DFT results

Q: What does PBEsol give for Li₄Sn₂Se₃STe₂ in P1, triclinic (remark: without LO-TO splitting)?
A: The highest optical phonon frequency at Γ is 394 cm-1.

Q: What does PBEsol give for LaTlS₂ in R3m, rhombohedral?
A: The isotropically averaged refractive index n(λ → ∞) is 2.737 and the refractive index difference ne − no is 0.141.

Q: What does r2SCAN give for B₃P₂Sb in P3m1, trigonal (-1.5% (0001) biaxial strain)?
A: The elastic strain energy is 7.448 meV atom⁻¹ and the mean biaxial stress (tension positive) is -5.829 GPa.

Q: What does PBEsol give for Y₄Ga₂O in I4/mmm, tetragonal?
A: The cell volume per atom is 22.3 A^3/atom.

Q: What does r2SCAN give for SrCaCdGa in F4̄3m, cubic?
A: The electronic DOS in a window of about ±0.2 eV centered on the Fermi energy is 0.566 states/eV per atom, the ⟨vF⟩ is 6.708 10⁵ m/s, the Drude ħω_p (rms average over x, y and z) is 5.053 eV and the direction-averaged ρλ is 14.86 10⁻¹⁶ Ω m².

Task: estimate the LDA result for ordered Ti₀.₅Zr₀.₅Zn in Fm3̄m, cubic.
Answer: electronic DOS in a window of about ±0.2 eV centered on the Fermi energy 0.376 states/eV per atom

Q: What does r2SCAN give for Ge₄As₇N in R3, rhombohedral (at the lattice parameters of Si₄As₇N)?
A: The electronic DOS in a window of about ±0.4 eV centered on the Fermi energy is 0.228 states/eV per atom.

Task: estimate the r²SCAN+D3(BJ) result for PtSnTe₃S in P3m1, trigonal (uniaxial strain ε = -1% along [112̄0]).
Answer: cell volume per atom 26.2 A^3/atom

Task: estimate the r2SCAN result for CuAl₂AsS₂ in I4̄m2, tetragonal (at the lattice parameters of CuAl₂AsSe₂) (remark: without LO-TO splitting).
Answer: highest optical phonon frequency at Γ 416 cm-1

Task: estimate the OFR2 result for V in Fddd, orthorhombic.
Answer: electronic DOS in a window of about ±0.2 eV centered on the Fermi energy 1.300 states/eV per atom and ⟨vF⟩ 3.862 10⁵ m/s

Task: estimate the PET-OMAD-S (machine-learned potential) result for Ga₂BP₃ in Cmc2₁, orthorhombic (uniaxial strain ε = +0.75% along [010]).
Answer: cell volume per atom 16.8 A^3/atom

Q: What does PBEsol give for CdSnAsSb in Cm?
A: The cell volume per atom is 30.9 A^3/atom.

Q: What does r²SCAN+D3(BJ)-ATM give for Ba₂BiNbO₆ in R3̄, rhombohedral (+2% (0001) biaxial strain) (remark: without LO-TO splitting)?
A: The highest optical phonon frequency at Γ is 733 cm-1.

Q: What does LDA give for Ba₂Bi₂O₂Te₃ in C2/m, monoclinic (remark: doubtful: it includes the strain energy of another functional's geometry)?
A: The formation energy per atom is -1.51 eV atom⁻¹.

Q: What does r²SCAN+D3(BJ) give for monoclinic SiAs in C2/m, monoclinic (at 6 GPa) (remark: without LO-TO splitting)?
A: The highest optical phonon frequency at Γ is 548 cm-1.

Task: estimate the HSE03 result for SnPb₅Te₆ in P3̄1m, trigonal.
Answer: cell volume per atom 34.9 A^3/atom

Task: estimate the HSE06 result for BSi2Sb in I-42d (remark: doubtful).
Answer: calculated Eg^dir 0.264 eV

Q: What does PBEsol give for K2NiF4-type Ba₂SnO₄ (-0.8% (001) biaxial strain)?
A: The static k value is 19.1.

Q: What does LDA give for Ge₂Si in I4₁/amd, tetragonal (+2% biaxial strain in (110), no Poisson relaxation)?
A: The elastic strain energy is 9.636 meV atom⁻¹ and the mean biaxial stress (tension positive) is 3.482 GPa.

Q: What does SG4 give for K₃F₂Br in Immm, orthorhombic (uniaxial strain ε = +3% along [100])?
A: The cell volume per atom is 26.0 A^3/atom.

Task: estimate the r2SCAN result for AlSb in P4₂/mnm, tetragonal (-1.5% strain along the [110] axis, no transverse cell relaxation).
Answer: elastic strain energy 1.612 meV atom⁻¹ and uniaxial stress (tension positive) -1.112 GPa

Task: estimate the r²SCAN+D3(BJ) result for GeF4 in I-43m (at 2 GPa).
Answer: min. optical phonon freq. at Γ (imag. as negative) 172.1 cm-1

Task: estimate the MS2 result for Ga₂Al₂S₂Te₃Se in P1, triclinic (remark: doubtful: it includes the strain energy of another functional's geometry).
Answer: formation energy per atom -0.63 eV atom⁻¹

Q: What does SCAN give for LaGaSe₂ in P2₁, monoclinic (+3% (001) biaxial strain)?
A: The calculated Eg^dir is 1.133 eV.